DFT results

formula & space group & system & method & computed band gap [eV] \\
\hline
Ba2LaCoO6 & Fm-3m & - & GAM & 0.00 \\
AlAgMo2O8 & P-3m1 & on the lattice of ScAgMo2O8 & HSE & 4.87 \\
C6Al2Cl10N2S4 & P-1 & - & BEEF-vdW & 0.81 \\
AlCoRuTa & No. 47 & constrained to the TaRuCoCu lattice & PBEsol+DMFT & 0.00 \\